According to scalar-relativistic r2SCAN, a free pair of neutral carbon and tin atoms (lowest electronic state found, relative to the separate atoms) (remark: not checked against measurements) has an interaction energy (1 Å apart) of 48.99 eV, an interaction energy (1.1 Å apart) of 30.55 eV, an interaction energy (1.2 Å apart) of 18.45 eV, an interaction energy (1.3 Å apart) of 10.44 eV, an interaction energy (1.4 Å apart) of 5.176 eV and an interaction energy (1.5 Å apart) of 1.823 eV.

At the HSE06 on r2SCAN+rVV10 geometries level, La,W-codoped polar orthorhombic HfO2 (Pca2₁) with 12.5% La and 6.25% W on the cation sites (stress-free, one quasi-random Hf26La4W2O64 cell, uniform polarization reversal with oxygen crossing the cation planes, through Pbcm) (remark: not checked against measurements) shows a switching barrier of 190.9 meV per formula unit.